Simulation summary

Compound  Symmetry  System  Theory  Remark  Electron affinity [eV]
(010) Mg₂ZnTe₃ surface  Cc  13.4-Å-thick slab  r2SCAN  -  3.23
AlAsSiS  P3m1  sheet, 2 layers  MS-PBEl  doubtful  4.56